First-principles data

CsCl-type GdCd(100) slab; DFT-r2SCAN; surface energy γ 1.13 J/m2